DFT results

compound	system	method	result
layered hexagonal (held flat) AlN with Ca on 8.33% of the cation sites and Si on 8.33% of the cation sites	clamped to the wurtzite phase's (0001) plane at +3% biaxial strain, one quasi-random Al40Ca4Si4N48 cell	r²SCAN+rVV10	effective coordination number of Al 4.0; mean bond length of Al 1.895 Å; effective coordination number of Ca 4.7; mean bond length of Ca 2.164 Å; effective coordination number of Si 4.3; mean bond length of Si 1.824 Å
B-doped layered hexagonal AlN (4.17% of cation sites, layers held flat)	clamped to the wurtzite phase's (0001) plane at +1% biaxial strain, one quasi-random Al46B2N48 cell	r²SCAN+rVV10	effective coordination number of Al 3.7; mean bond length of Al 1.842 Å; effective coordination number of B 3.0; mean bond length of B 1.512 Å; effective coordination number of N 3.4; mean bond length of N 1.808 Å
zincblende Al$_{0.75}$Sc$_{0.25}$N with 8.33% Gd cation substitution	stress-free, one quasi-random Al32Sc12Gd4N48 cell	r²SCAN+rVV10	effective coordination number of Al 4.0; mean bond length of Al 1.916 Å; effective coordination number of Sc 4.0; mean bond length of Sc 2.074 Å; effective coordination number of Gd 4.0; mean bond length of Gd 2.232 Å
wurtzite AlN co-doped with Ca (8.33% of cation sites) and Ti (8.33% of cation sites)	(0001) film at -2% biaxial strain, one quasi-random Al40Ca4Ti4N48 cell	r²SCAN+rVV10	effective coordination number of Al 3.9; mean bond length of Al 1.879 Å; effective coordination number of Ca 4.0; mean bond length of Ca 2.220 Å; effective coordination number of Ti 4.0; mean bond length of Ti 1.922 Å
wurtzite-structure Al$_{0.75}$Sc$_{0.25}$N with 16.7% of its cation sites occupied by In	stress-free, one quasi-random Al28Sc12In8N48 cell	r²SCAN+rVV10	effective coordination number of Al 4.0; mean bond length of Al 1.909 Å; effective coordination number of In 4.0; mean bond length of In 2.130 Å; effective coordination number of Sc 4.0; mean bond length of Sc 2.083 Å
orthorhombic HfO$_{2}$ (Pbcn, nonpolar) with cation substitution levels of 3.12% Al and 3.12% Sc and a compensating O-site vacancy fraction of 1.56%	stress-free, one quasi-random Hf30AlScO63 cell	r²SCAN+rVV10	effective coordination number of Al 4.8; mean bond length of Al 1.870 Å; effective coordination number of Hf 5.8; mean bond length of Hf 2.077 Å; effective coordination number of Sc 5.9; mean bond length of Sc 2.103 Å
wurtzite AlN with Mg on 25% of the cation sites and Ta on 12.5% of the cation sites	(0001) film at +2% biaxial strain, one quasi-random Al30Mg12Ta6N48 cell	r²SCAN+rVV10	effective coordination number of Al 3.8; mean bond length of Al 1.911 Å; effective coordination number of Ta 3.9; mean bond length of Ta 1.958 Å; effective coordination number of Mg 3.9; mean bond length of Mg 2.061 Å
wurtzite AlN co-doped with Zn (16.7% of cation sites) and Ta (8.33% of cation sites)	stress-free, one quasi-random Al36Zn8Ta4N48 cell	r²SCAN+rVV10	effective coordination number of Al 3.9; mean bond length of Al 1.891 Å; effective coordination number of Zn 3.9; mean bond length of Zn 2.022 Å; effective coordination number of Ta 3.9; mean bond length of Ta 1.943 Å
cation-deficient rocksalt AlN with 12.5% Zr and 4.17% compensating vacancies on the cation sublattice	stress-free, one quasi-random Al40Zr6N48 cell	r²SCAN+rVV10	effective coordination number of Al 5.8; mean bond length of Al 2.036 Å; effective coordination number of Zr 5.4; mean bond length of Zr 2.131 Å; effective coordination number of N 5.5; mean bond length of N 2.046 Å
layered hexagonal (held flat) Al0.67Sc0.33N with Zn on 6.25% of the cation sites and compensating vacancies on 2.08% of the N sites	stress-free, one quasi-random Al29Sc16Zn3N47 cell	r²SCAN+rVV10	effective coordination number of Al 4.5; mean bond length of Al 1.975 Å; effective coordination number of Sc 4.7; mean bond length of Sc 2.104 Å; effective coordination number of Zn 4.0; mean bond length of Zn 2.060 Å
wz-AlN with O impurities on 6.25% of anion lattice sites, compensated by vacancies on 2.08% of cation lattice sites	(0001) film at -2% biaxial strain, Al47N45O3 cell	r²SCAN+rVV10	effective coordination number of Al 4.0; mean bond length of Al 1.864 Å; effective coordination number of N 4.0; mean bond length of N 1.867 Å; effective coordination number of O 3.0; mean bond length of O 1.807 Å
wurtzite-structure Al$_{0.83}$Sc$_{0.17}$N with 8.33% of its cation sites occupied by In	stress-free, one quasi-random Al36Sc8In4N48 cell	r²SCAN+rVV10	effective coordination number of Al 4.0; mean bond length of Al 1.903 Å; effective coordination number of In 4.0; mean bond length of In 2.115 Å; effective coordination number of Sc 4.0; mean bond length of Sc 2.070 Å
wurtzite Al0.67Sc0.33N with compensating vacancies on 2.08% of the cation sites and compensating vacancies on 2.08% of the N sites	stress-free, one quasi-random Al31Sc16N47 cell	r²SCAN+rVV10	effective coordination number of Al 3.9; mean bond length of Al 1.900 Å; effective coordination number of Sc 4.0; mean bond length of Sc 2.082 Å; effective coordination number of N 3.7; mean bond length of N 1.941 Å
layered hexagonal (held flat) Al0.67Sc0.33N with Ga on 8.33% of the cation sites	clamped to the wurtzite phase's (0001) plane at +1% biaxial strain, one quasi-random Al28Sc16Ga4N48 cell	r²SCAN+rVV10	effective coordination number of Al 3.7; mean bond length of Al 1.886 Å; effective coordination number of Sc 4.5; mean bond length of Sc 2.061 Å; effective coordination number of Ga 3.5; mean bond length of Ga 1.905 Å
wurtzite AlN co-doped with Ca (16.7% of cation sites) and Zr (16.7% of cation sites)	(0001) film at -2% biaxial strain, one quasi-random Al32Ca8Zr8N48 cell	r²SCAN+rVV10	effective coordination number of Al 3.9; mean bond length of Al 1.898 Å; effective coordination number of Ca 4.0; mean bond length of Ca 2.263 Å; effective coordination number of Zr 3.9; mean bond length of Zr 2.056 Å
rock-salt phase of AlN containing 2.08 at.% Be (cation basis) and 2.08 at.% O (anion basis)	stress-free, one quasi-random Al47BeN47O cell	r²SCAN+rVV10	effective coordination number of Al 6.0; mean bond length of Al 2.015 Å; effective coordination number of Be 3.9; mean bond length of Be 1.873 Å; effective coordination number of N 6.0; mean bond length of N 2.012 Å